First-principles data

1. a free-standing (111) film of 6 cation layers cut from monoclinic (P21/c) Hf0.5Zr0.5O2, Hf and Zr in alternate planes, bare, doped with 2 Gd for Hf and 1 O vacancy per 49 Å² cell, dopants in the outermost cation layer: r²SCAN on r²SCAN+rVV10 geometries (remark: the same calculation in r2SCAN+rVV10 missed its lab check) segregation energy from the film's middle (negative if favorable) -1.075 eV per Gd